Calculated properties

* AlIr2ReY4CaH24 in R3m, No. 160: r2SCAN net magnetic moment 0.00 μB per atom
* HfGeBr3Cl3 in R3, No. 146: r2SCAN net magnetic moment 0.00 μB per atom